Computed values

Crystal	System	Functional	Remark	Result
Ge-H scission by NH2O⁻ (aq., Ge(SiH3)3-H cluster for SiGe)	associative pathway, 3 additional explicit waters, etchant concentration 1 mol/L	ωB97M-V/C-PCM//B3LYP-D4	this method missed its lab check; the change with temperature is unreliable; ωB97M-V's barriers for Ge and SiGe are far above those from measured etch rates	log10 k (Eyring, per bond, k in s⁻¹, 80 °C, 1 M etchant) -7.1
rupture of the Zr–O linkage of Zr(OH)3-OZr(OH)3 (a molecular model of ZrO2) in water on attack by HO2⁻ (whose O–O linkage stays intact)	3 additional explicit H₂O, etchant at 1 mol L⁻¹, path starting with binding of the new group at the metal center	LC-ωPBE-D3(BJ)/SMD//B3LYP-D4	this method missed its lab check; the change with temperature is unreliable; the metal has fewer neighbors than in many solids, so may react far more easily than its film; the metal may hold too few waters; ωB97M-V's barriers on metals are below measured ones; forms with a further bridge, which can be much lower, were left out	log10 k (Eyring, per bond, k in s⁻¹, 80 °C, 1 M etchant) 6.7
reaction in water of the H2F3⁻ anion with the silicon nitride model compound Si(NHSiH3)(OH)2-NHSiH3 to break the Si–N bond	associative pathway, 3 additional explicit waters, etchant concentration 1 mol/L	PBE0-D3(BJ)/SMD//B3LYP-D4	this method missed its lab check; the change with temperature is unreliable; ωB97M-V's Si-N barriers are far below those from measured etch rates	log10 k (Eyring, per bond, k in s⁻¹, 80 °C, 1 M etchant) 2.9
aqueous-phase hydrolysis of the Ta-O linkage by water in the TaO(OH)2-OTaO(OH)2 cluster representing Ta2O5	hydrolysis pathway, in pure water, 2 extra water molecules treated explicitly	LC-ωPBE-D3(BJ)/SMD//B3LYP-D4	this method missed its lab check; the change with temperature is unreliable; rough, as its top isn't a saddle; the metal has fewer neighbors than in many solids, so may react far more easily than its film; the metal may hold too few waters; ωB97M-V's barriers on metals are below measured ones; forms with a further bridge, which can be much lower, were left out	lg(k/s⁻¹) per bond from Eyring theory in pure H2O at 80 °C 4.8; lg(k/s⁻¹) per bond from Eyring theory in pure H2O at 160 °C 6.4
hydrolytic scission of the Si–O linkage of Si(NH2)(OH)2-OSiH3, a molecular model of silicon oxynitride, facilitated by NH3 in aqueous medium	associative pathway, 3 additional explicit waters, etchant concentration 1 mol/L	LC-ωPBE-D3(BJ)/SMD//B3LYP-D4	this method missed its lab check; the change with temperature is unreliable; probably overstates the barrier, as another protonated group would leave first	log10 k (Eyring, per bond, k in s⁻¹, 80 °C, 1 M etchant) 3.0
the aqueous cleavage of the Ge-O bond of GeH(SiH3)2-OH (a cluster model of SiGe) by HCl	3 further explicit waters, etchant at 1 mol/L, its parts already together, associative path	PBE0-D3(BJ)/SMD//B3LYP-D4	this method missed its lab check; the change with temperature is unreliable	log₁₀(k_TST/s⁻¹) per bond (80 °C, [preassociated etchant] = 1 M) 8.8
aqueous Ge-O scission with H2O2 as the etching species (no O-O cleavage, Ge(OGeH3)(OH)2-OGeH3 cluster for GeO2)	associative pathway, 3 additional explicit waters, etchant concentration 1 mol/L	PBE0-D3(BJ)/SMD//B3LYP-D4	this method missed its lab check; the change with temperature is unreliable	log10 k (Eyring, per bond, k in s⁻¹, 80 °C, 1 M etchant) 2.9
reaction SiH2(SiH3)-SiH3 + H2O (Si-Si cleavage, aqueous, Si cluster model)	without additional explicit water molecules, etchant 1 mol L⁻¹, direct path (no adduct)	PBE0-D3(BJ)/SMD//B3LYP-D4	this method missed its lab check; the change with temperature is unreliable	lg(k/s⁻¹) per bond from Eyring theory in pure H2O at 80 °C -14.0; lg(k/s⁻¹) per bond from Eyring theory in pure H2O at 160 °C -9.8
wet-chemical oxidation of silicon by an aqueous HCl/H2O2 mixture as modeled at the Si-Si bond of the SiH(OH)2-SiH3 cluster	3 additional explicit water molecules, 1 M preassociated etchant, stepwise oxidation	PBE0-D3(BJ)/SMD//B3LYP-D4	this method missed its lab check; the change with temperature is unreliable	log₁₀(k_TST/s⁻¹) per bond (80 °C, [preassociated etchant] = 1 M) 0.2
wet-etch step in which aqueous F⁻ breaks the Ti-N bond of TiF3-NH2 (a surface cluster model of surface-oxidized titanium nitride)	3 additional explicit H₂O, etchant at 1 mol L⁻¹, path starting with binding of the new group at the metal center	DLPNO-CCSD(T)/CBS//B3LYP-D4 plus ωB97M-V/SMD solvation	this method missed its lab check; the change with temperature is unreliable; the metal has fewer neighbors than in many solids, so may react far more easily than its film; the metal may hold too few waters; ωB97M-V's barriers on metals are below measured ones	log10 k (Eyring, per bond, k in s⁻¹, 80 °C, 1 M etchant) 4.1
the aqueous cleavage of the Si-C bond of SiF3-CH3 (a cluster model of a low-k organosilicate) by F⁻	no further explicit waters, etchant at 1 mol/L, associative path	r2SCAN-D4/SMD//B3LYP-D4	this method missed its lab check; the change with temperature is unreliable; rough, as its top isn't a saddle; B3LYP-D4 and ωB97M-V disagree, so the saddle may be misplaced; with so few waters the barrier may be far off	log10 k (Eyring, per bond, k in s⁻¹, 80 °C, 1 M etchant) -22.4
HF-induced splitting of TaO(OH)2-OTaO(OH)2 (Ta2O5 model cluster) at its Ta–O bond under aqueous conditions	6 additional explicit H₂O, etchant at 1 mol L⁻¹, path starting with binding of the new group at the metal center	PBE0-D3(BJ)/SMD//B3LYP-D4	this method missed its lab check; the change with temperature is unreliable; the metal has fewer neighbors than in many solids, so may react far more easily than its film; the metal may hold too few waters; ωB97M-V's barriers on metals are below measured ones; forms with a further bridge, which can be much lower, were left out	log10 k (Eyring, per bond, k in s⁻¹, 80 °C, 1 M etchant) 4.4
reaction in water of the OH⁻ anion with the silicon nitride model compound Si(NH2)3-NH2 to break the Si–N bond	no additional explicit waters, 1 M etchant, associative pathway	r2SCAN-D4/SMD//B3LYP-D4	this method missed its lab check; the change with temperature is unreliable; with so few waters the barrier may be far off; ωB97M-V's Si-N barriers are far below those from measured etch rates	log10 k (Eyring, per bond, k in s⁻¹, 80 °C, 1 M etchant) 1.3
reaction of the HF2⁻ anion with Si(OH)3–N(CH3)SiH3 (model compound for SiCN) that cleaves the Si–N linkage in water	associative pathway, 3 additional explicit waters, etchant concentration 1 mol/L	LC-ωPBE-D3(BJ)/SMD//B3LYP-D4	this method missed its lab check; the change with temperature is unreliable; ωB97M-V's Si-N barriers are far below those from measured etch rates	log10 k (Eyring, per bond, k in s⁻¹, 80 °C, 1 M etchant) 2.8
aqueous cleavage of the In-O bond of In(OH)2(H2O)-OZn(OH)(H2O)2 (a cluster model of an oxide of In, Ga, Zn or Sn, such as IGZO or ITO) by acid hydrolysis with H3O⁺	3 additional explicit water molecules, 1 M etchant, hydrolysis	ωB97M-V/C-PCM//B3LYP-D4	this method missed its lab check; the change with temperature is unreliable; the metal has fewer neighbors than in many solids, so may react far more easily than its film; the metal may hold too few waters; ωB97M-V's barriers on metals are below measured ones; forms with a further bridge, which can be much lower, were left out	log10 k (Eyring, per bond, k in s⁻¹, 80 °C, 1 M etchant) 6.9; log10 k (Eyring, per bond, k in s⁻¹, 160 °C, 1 M etchant) 7.8
cleavage of the Zr–O bond by aqueous F⁻ in the Zr(OH)3-OZr(OH)3 cluster model of ZrO2	6 additional explicit H₂O, etchant at 1 mol L⁻¹, path starting with binding of the new group at the metal center	ωB97M-V/C-PCM//B3LYP-D4	this method missed its lab check; the change with temperature is unreliable; the metal has fewer neighbors than in many solids, so may react far more easily than its film; the metal may hold too few waters; ωB97M-V's barriers on metals are below measured ones; forms with a further bridge, which can be much lower, were left out	log10 k (Eyring, per bond, k in s⁻¹, 80 °C, 1 M etchant) 4.8
the aqueous cleavage of the Ge-O bond of Ge(OH)3-OSiH3 (a cluster model of SiGe's oxide) by F⁻	no further explicit waters, etchant at 1 mol/L, associative path	DLPNO-CCSD(T)/CBS//B3LYP-D4 plus ωB97M-V/SMD solvation	this method missed its lab check; the change with temperature is unreliable; with so few waters the barrier may be far off	log10 k (Eyring, per bond, k in s⁻¹, 80 °C, 1 M etchant) 3.4
the aqueous cleavage of the Si-N bond of Si(CH2SiH3)(OH)2-NHSiH3 (a cluster model of SiCN) by HF2⁻ with NH4⁺	3 further explicit waters, etchant at 1 mol/L, its parts already together, associative path	PBE0-D3(BJ)/SMD//B3LYP-D4	this method missed its lab check; the change with temperature is unreliable; ωB97M-V's Si-N barriers are far below those from measured etch rates	log₁₀(k_TST/s⁻¹) per bond (80 °C, [preassociated etchant] = 1 M) 1.9
aqueous-phase hydrolysis of the Si-Ge linkage by water in the SiF3-Ge(GeH3)3 cluster representing SiGe	associative pathway in pure water, 3 extra explicit H2O	LC-ωPBE-D3(BJ)/SMD//B3LYP-D4	this method missed its lab check; the change with temperature is unreliable; ωB97M-V's barriers for Ge and SiGe are far above those from measured etch rates	lg(k/s⁻¹) per bond from Eyring theory in pure H2O at 80 °C -2.9; lg(k/s⁻¹) per bond from Eyring theory in pure H2O at 160 °C -1.6
Ge–N bond scission in GeF3-NH2 (oxidized Ge nitride surface cluster) by aqueous HF in the presence of H3O⁺	3 extra explicit H2O, [preassociated etchant] = 1 M, associative mechanism	r2SCAN-D4/SMD//B3LYP-D4	this method missed its lab check; the change with temperature is unreliable	log₁₀(k_TST/s⁻¹) per bond (80 °C, [preassociated etchant] = 1 M) -1.6
reaction of the HF2⁻ anion with Hf(OH)3–OHf(OH)3 (model compound for HfO2) that cleaves the Hf–O linkage in water	6 additional explicit H₂O, etchant at 1 mol L⁻¹, path starting with binding of the new group at the metal center	ωB97M-V/C-PCM//B3LYP-D4	this method missed its lab check; the change with temperature is unreliable; the metal has fewer neighbors than in many solids, so may react far more easily than its film; the metal may hold too few waters; ωB97M-V's barriers on metals are below measured ones; forms with a further bridge, which can be much lower, were left out	log10 k (Eyring, per bond, k in s⁻¹, 80 °C, 1 M etchant) 4.1
the aqueous cleavage of the Ti-O bond of Ti(OH)3-OTi(OH)3 (a cluster model of TiO2) by HF	2 further explicit waters, etchant at 1 mol/L, a path on which the metal first binds the new group	PBE0-D3(BJ)/SMD//B3LYP-D4	this method missed its lab check; the change with temperature is unreliable; the metal has fewer neighbors than in many solids, so may react far more easily than its film; the metal may hold too few waters; ωB97M-V's barriers on metals are below measured ones; forms with a further bridge, which can be much lower, were left out	log10 k (Eyring, per bond, k in s⁻¹, 80 °C, 1 M etchant) 4.0
HF2⁻ attack on the Si-Si bond of SiF3-SiH2CH3 in aqueous solution (carbon-doped silicon cluster model)	associative pathway, 3 additional explicit waters, etchant concentration 1 mol/L	PBE0-D3(BJ)/SMD//B3LYP-D4	this method missed its lab check; the change with temperature is unreliable	log10 k (Eyring, per bond, k in s⁻¹, 80 °C, 1 M etchant) -0.8
scission of the B–O bond in the borosilicate glass model cluster B(OH)2-OSi(OH)3 by aqueous HF2⁻	associative pathway, 6 additional explicit waters, etchant concentration 1 mol/L	r2SCAN-D4/SMD//B3LYP-D4	this method missed its lab check; the change with temperature is unreliable	log10 k (Eyring, per bond, k in s⁻¹, 80 °C, 1 M etchant) 7.6
the aqueous cleavage of the Si-O bond of Si(OH)2F-OSiH3 (a cluster model of SiO2) by HF2⁻	1 further explicit water, etchant at 1 mol/L, associative path	ωB97M-V/C-PCM//B3LYP-D4	this method missed its lab check; the change with temperature is unreliable; with so few waters the barrier may be far off	log10 k (Eyring, per bond, k in s⁻¹, 80 °C, 1 M etchant) 6.2
aqueous cleavage of the Si-H bond of Si-H at a corner of a ten-atom cage cut from silicon and capped with H, as on a (111) face (a cluster model of silicon) by water (helped by H3PO4)	associative pathway, 3 additional explicit waters, etchant concentration 1 mol/L	PBE0-D3(BJ)/SMD//B3LYP-D4	this method missed its lab check; the change with temperature is unreliable	log10 k (Eyring, per bond, k in s⁻¹, 80 °C, 1 M etchant) -9.9; log10 k (Eyring, per bond, k in s⁻¹, 160 °C, 1 M etchant) -7.7
the aqueous cleavage of the Si-Si bond of SiF3-SiH2PH2 (a cluster model of phosphorus-doped silicon) by water	3 further explicit waters, in pure water, associative path	r2SCAN-D4/SMD//B3LYP-D4	this method missed its lab check; the change with temperature is unreliable	lg(k/s⁻¹) per bond from Eyring theory in pure H2O at 80 °C -0.6; lg(k/s⁻¹) per bond from Eyring theory in pure H2O at 160 °C 0.4
aqueous-phase silicon–germanium bond oxidation of SiH(GeH3)(OH)-GeH3 (a model cluster for SiGe) with H2O2 as the oxidant and F⁻ present	3 additional explicit water molecules, 1 M preassociated etchant, stepwise oxidation	ωB97M-V/C-PCM//B3LYP-D4	this method missed its lab check; the change with temperature is unreliable; ωB97M-V's barriers for Ge and SiGe are far above those from measured etch rates	log₁₀(k_TST/s⁻¹) per bond (80 °C, [preassociated etchant] = 1 M) 2.5
aqueous oxidation of the Si(OH)F-Si back bond at an edge site of an H-capped Si10 cluster modelling silicon (100), by H2O2 with F⁻	3 additional explicit water molecules, 1 M preassociated etchant, stepwise oxidation	LC-ωPBE-D3(BJ)/SMD//B3LYP-D4	this method missed its lab check; the change with temperature is unreliable	log₁₀(k_TST/s⁻¹) per bond (80 °C, [preassociated etchant] = 1 M) 2.0
Ge–O bond cleavage in Ge(OH)3-OH by F⁻ in aqueous solution	associative pathway, 3 additional explicit waters, etchant concentration 1 mol/L	LC-ωPBE-D3(BJ)/SMD//B3LYP-D4	this method missed its lab check	log10 k (Eyring, per bond, k in s⁻¹, 25 °C, 1 M etchant) -0.9
the aqueous oxidation of the Ge-Ge bond of GeH(GeH3)(OH)-GeH3 (a cluster model of germanium) by H2O2 with NH3	3 further explicit waters, etchant at 1 mol/L, its parts already together, one-step oxidation	PBE0-D3(BJ)/SMD//B3LYP-D4	this method missed its lab check; the change with temperature is unreliable; ωB97M-V's barriers for Ge and SiGe are far above those from measured etch rates	log₁₀(k_TST/s⁻¹) per bond (80 °C, [preassociated etchant] = 1 M) -3.4
F⁻/NH4⁺ etching of the Si-H bond of the SiH(GeH3)2-H cluster (model for SiGe) in water	3 extra explicit H2O, [preassociated etchant] = 1 M, associative mechanism	PBE0-D3(BJ)/SMD//B3LYP-D4	this method missed its lab check; the change with temperature is unreliable	log₁₀(k_TST/s⁻¹) per bond (80 °C, [preassociated etchant] = 1 M) -2.3